Simulation summary

According to PBEsol on r²SCAN+rVV10 geometries, a free-standing (001) slab of monoclinic (P21/c) HfO₂ with 6 cation layers (2×1 cell, bare, doped with 1 Mg for Hf and 1 O vacancy per 53 Å² cell, dopants in the second cation layer) (remark: not checked against measurements) has a Mg dopant solution energy vs. rock-salt MgO taken in and monoclinic HfO₂ expelled of 0.953 eV per Mg and an E_vac offset change vs. undoped film (dopant-side face − far face) of 0.47 eV. At the r²SCAN on r²SCAN+rVV10 geometries level, a free-standing (001) slab of monoclinic (P21/c) ZrO₂ with 6 cation layers (2×1 cell, bare, doped with 1 Mg for Zr and 1 O vacancy per 54 Å² cell, dopants in the middle layers) (remark: not checked against measurements; the doped film is only metastable) shows a Mg dopant solution energy vs. rock-salt MgO taken in and monoclinic ZrO₂ expelled of 1.466 eV per Mg and an abs. change in face-to-face E_vac offset (doped vs. undoped) of 0.25 eV. At the r²SCAN on r²SCAN+rVV10 geometries level, an unsupported (01-12) slab of corundum-type α-Al₂O₃ (space group R-3c) containing 8 cation layers (indexed on a 4.8 × 4.8 × 13.0 Å cell, 2×2 cell, bare, doped with 2 Mg for Al and 1 O vacancy per 97 Å² cell, dopants in the outermost cation layer) (remark: not checked against measurements) shows a solution energy (taking up rock-salt MgO and giving off corundum) of 0.364 eV per Mg and an E_vac offset change vs. undoped film (dopant-side face − far face) of -0.48 eV.